Q³ α-cristobalite SiO2(101) surface (4.9 SiOH nm⁻²), band of the bend of OH bonded to Si (mixed with the Si-O stretch of OH bonded to Si; the lower in wavenumber of 2 such; one mode per cell) at the reacting site after the step O-H* + SiMe3(OEt) → O-SiMe2(OEt)* + CH4, 1.6 nm² cell
functional: rev-vdW-DF2
remark: such values missed their lab check in r2SCAN+rVV10; the product may have lower forms
vibrational frequency in the harmonic approximation: 869 cm^-1

Ir(111), with a quarter layer of O in fcc hollows (2×2), band of the C-H stretch of CH2 bonded to two C (the 3rd highest in wavenumber of 3 such; one mode per cell) at the reacting site after the step Ru(EtCp)2 → C14H17Ru* + H* (Ru(EtCp)2 dissociates at a C-H bond of an ethyl's CH3), 1.0 nm² cell
functional: r2SCAN+rVV10
remark: such values missed their lab check in r2SCAN+rVV10; the product may have lower forms
vibrational frequency in the harmonic approximation: 2779 cm^-1
0→1 transition wavenumber (Morse oscillator estimate): 2610 cm^-1
harmonic wavenumber ν̃ of the deuterated analogue (D instead of H): 2037 cm^-1

adsorbate-free (0001) surface of the α polymorph of Al2O3, band of the Si-O stretch of O bonded to three Al and Si (mixed with the symmetric Al-O stretch of O bonded to three Al and Si; one mode per cell) at the reacting site after the step SiMe3(NMe2) → SiMe3* + NMe2*, 1.4 nm² cell
functional: DFT (PBEsol)
remark: such values missed their lab check in r2SCAN+rVV10; other bonds also changed, which the equation doesn't show; the product may have lower forms; less sure, as it couples to atoms that were held
vibrational frequency in the harmonic approximation: 685 cm^-1

hydroxylated h-La2O3(0001) slab carrying 10.0 OH groups per nm², band of the O-H stretch of OH bonded to three La (the lower in wavenumber of 2 such; one mode per cell) at the reacting site before the step O-H* + O-HfCl3* → (O)2HfCl2* + HCl (earlier: HfCl4 binds at O-H and loses Cl as HCl), 1.2 nm² cell
functional: DFT (PBEsol)
remark: such values missed their lab check in r2SCAN+rVV10; one of several forms of this termination
vibrational frequency in the harmonic approximation: 3665 cm^-1

wurtzite gallium nitride, B_Ga-Li_i complex, charge +1, Cs symmetry, local vibrational mode: the 5th highest of 9, in a phonon gap
functional: r2SCAN meta-GGA
remark: its lab check passed, but had no case like this
vibrational frequency in the harmonic approximation: 480 cm^-1
vibrational frequency in the harmonic approximation with lithium-6 rather than lithium-7 in the defect centre: 492 cm^-1
harmonic vibrational frequency with the defect's ¹¹B replaced by ¹⁰B: 481 cm^-1

hydroxylated m-HfO2(001) with 7.6 bridging OH/nm², band of the bend of OH bonded to two Hf (mixed with the Hf-O stretch of OH bonded to two Hf; the 3rd highest in wavenumber of 3 such; one mode per cell) at the reacting site after the step O-H* + O-MoO2Cl* → (O)2MoO2* + HCl (earlier: MoO2Cl2 binds at O-H and loses Cl as HCl), 1.1 nm² cell
functional: DFT (PBEsol)
remark: such values missed their lab check in r2SCAN+rVV10; the product may have lower forms; less sure, as it couples to atoms that were held
vibrational frequency in the harmonic approximation: 477 cm^-1

3C-silicon carbide, Al_Si-C_Si complex, 3C polytype, charge -1, Cs symmetry, local vibrational mode: the 3rd highest of 4, in a phonon gap
functional: PBEsol at r2SCAN's lattice
remark: its lab check passed, but had no case like this
vibrational frequency in the harmonic approximation: 694 cm^-1

MgO in Fm-3m, Sc on Mg's site next to interstitial H, charge 0, C3v symmetry, local vibrational mode: the 2nd highest of 2, 2-fold degenerate
functional: RPBE at r2SCAN's lattice
vibrational frequency in the harmonic approximation: 1588 cm^-1

amorphous InGaZnO4 surface with 6.9 OH groups per nm², band of the umbrella of CH3 bonded to Ga (one mode per cell) at the reacting site after the step O-GaMe2* + H2O → O-GaMe(OH)* + CH4 (earlier: GaMe3 binds at O-H and loses Me as CH4), 1.2 nm² cell
functional: DFT (PBEsol)
remark: such values missed their lab check in r2SCAN+rVV10; one small patch, and a learned potential made the glass; the product may have lower forms
vibrational frequency in the harmonic approximation: 1169 cm^-1

bixbyite scandium oxide, H_i center, charge -1, C3 symmetry, local vibrational mode: the highest of 2, 2-fold degenerate
functional: r2SCAN meta-GGA
vibrational frequency in the harmonic approximation: 1249 cm^-1
vibrational wavenumber in the harmonic approximation using a cell with 80 sites and a single k point: 1275 cm^-1
harmonic frequency with the defect's H replaced by D: 900 cm^-1

HZO (HfZrO4) in Pc, La_Hf-H_i complex, polar orthorhombic phase, Hf and Zr in alternate (001) planes, charge -2, C1 symmetry, local vibrational mode: the 3rd highest of 3
functional: RPBE at r2SCAN's lattice
vibrational frequency in the harmonic approximation: 1149 cm^-1

wurtzite aluminum nitride, B_Al-Zr_Al complex, charge +1, C1 symmetry, local vibrational mode: the highest of 3 found about its light atoms, in a phonon gap
functional: HSE06 at r2SCAN's lattice
remark: its lab check passed, but had no case like this; the structure may be metastable in r2SCAN; the defect has a further local mode, which wasn't calculated
vibrational frequency in the harmonic approximation: 624 cm^-1